DFT results

crystal, space group, system, method, remark, result
"fluorinated α-Al2O3(0001), with 15.3 bridging F per nm², after replacing 0.7 O per nm² by 2 F each", -, 1.37 nm² cell, r2SCAN+rVV10, "a rebuilt layer, which a real surface needn't reach", broken back-bond count per simulation cell 2
β-CSi, -, "C vacancy, charge state +2, free-carrier scattering neglected", r2SCAN + T-matrix and Boltzmann transport, this method missed its lab check on dopants that give free carriers; the defect's scattering is probably a little low; may not be converged in the phonon mesh; a lower structure may have been missed; this charge state may not be the stable one, defect concentration n_d that lowers κ_L by 10% at room temperature 3.9e+18 per cm³; defect concentration n_d that lowers κ_L by 50% at room temperature 7.6e+19 per cm³
MoSn2, P6222, r2SCAN structure, r²SCAN, -, v_F (Fermi-surface average) 3.67 ×10⁵ m/s
clean Mo(110) surface, -, "reaction [C4H9S]* + MoCl5 → Cl* + [C4H9S]MoCl4* at a full inhibitor layer of butanethiol (bound by BuSH → C4H9S* + ½ H2; 5.9 per nm²), less one molecule per cell,, 1.54 nm² periodic slab, gas held at 10 Pa", transition-state theory on rev-vdW-DF2//r2SCAN+rVV10, "not checked against measurements; from a constrained structure, not a true saddle; the top may be a constrained point on the way into the layer; with estimated vibrations", log10 of the reactive uptake coefficient at 400 °C 0.0
isolated system of one neutral chlorine atom and one neutral molybdenum atom, -, "energies in the center-of-mass system, collision at zero impact parameter, lowest state found", scalar-relativistic r2SCAN, not checked against measurements, minimum internuclear distance at a collision energy of 1000 eV 0.547 angstrom; minimum internuclear distance at a collision energy of 3000 eV 0.3744 angstrom
bare RuAl(110), -, "Co atom (in C10H8Co; bonded to 10 C, and to Ru of the surface) of reacted CoCp2 (split into C10H8Co (on Ru) and 2 × H (on Ru)), coverage 1.00 per nm²", r2SCAN ΔSCF on r2SCAN+rVV10 geometries, not checked against measurements; other products may be lower; less sure for a transition metal in a compound, "core-level Co 2p3/2 binding-energy shift (relative to Co bonded to 7 C in gaseous CoCp(CO)2, after adding the adsorbate-free surface's work function) -2.45 eV; initial-state part of the Co 2p3/2 shift (relative to Co bonded to 7 C in gaseous CoCp(CO)2, after adding the adsorbate-free surface's work function) 0.60 eV; final-state (screening) part of the Co 2p3/2 shift (relative to Co bonded to 7 C in gaseous CoCp(CO)2, after adding the adsorbate-free surface's work function) -3.05 eV"
TiAl, P4/mmm, "interstitial H, under 1 bar of H2, if no compound forms", PBEsol on rescaled r2SCAN geometries, "not checked against measurements; run without spin, though r2SCAN would give the crystal moments; beyond the dilute limit, so only a formal value", base-10 logarithm of the solid solubility of hydrogen at 100 °C in atoms per matrix atom 0.0; base-10 logarithm of the solid solubility of hydrogen at 400 °C in atoms per matrix atom -1.6
conversion of adsorbed CH₂C and adsorbed oxygen into adsorbed CHC and adsorbed OH on Ru(0001), -, -, harmonic transition-state theory on RPBE//rev-vdW-DF2, -, "base-10 logarithm of the per-site forward rate constant in s⁻¹ at 200 °C and unit coverages -5.4; base-10 logarithm of the per-site forward rate constant in s⁻¹ at 300 °C and unit coverages -2.2; base-10 logarithm of the per-site forward rate constant in s⁻¹ at 400 °C and unit coverages 0.1; log10 k_b (s⁻¹ per site, unit coverages) at 300 °C 3.2"
"silicon (amorphous, hydrogenated, 10 at.% H, cell formula H₁₂Si₁₀₈)", -, "reaction Si-Si + H2O → Si-OH + H-Si of one molecule with one Si-Si bond, at one 2.43 Å bond picked for a low transition state and for a low product, with the attacked Si bonded to 4 Si, and the leaving Si to 4 Si at angles of 62°, 91° and 119° to the bond", rev-vdW-DF2 on r2SCAN+rVV10 geometries, "barely checked against measurements; a learned potential made the glass; probably about 0.2 eV too low, to judge by coupled cluster on molecules; the highest of 2 saddles", activation barrier ΔE‡ referenced to the molecule's most stable precursor state at the bond 0.57 eV
amorphous indium gallium zinc oxide with an atomic ratio of In:Ga:Zn = 2:3:1, -, "O atom (neighbours Ga at 1.87 Å (which has 4 O), Ga at 1.88 Å (4 O), Zn at 2.03 Å (4 O); 2.4 Å from the defect) at interstitial H (charge 0; as H on metal; nearest metals Zn at 1.8 Å, Ga at 2.2 Å, In at 2.5 Å, Ga at 3.2 Å and Ga at 3.4 Å)", r²SCAN, a learned potential made the glass; the structure isn't a minimum in HSE06; this form is never the stable one in HSE06, A_iso(¹⁷O) -23.3 MHz; smallest-magnitude principal component of the oxygen-17 hyperfine interaction -13.7 MHz; principal value of A(¹⁷O) with the second-largest magnitude -14.3 MHz; principal ¹⁷O hyperfine coupling constant of largest magnitude -41.9 MHz
the gas-phase dissociation VI3⁻ → VI2⁻ + I, -, -, ωB97M-V//ωB97X-D3(BJ), "not checked against measurements; unsure, as CCSD(T) disagrees", dissociation energy (T = 0 K) 3.37 eV
gas-phase dissociative ionization e⁻ + Ir(allyl)(CO)2 → Ir(allyl)(CO)⁺ + CO + 2 e⁻, -, -, ωB97M-V//ωB97X-D3(BJ), not checked against measurements; far from the other functionals, thermochemical threshold E_th(0 K) 9.72 eV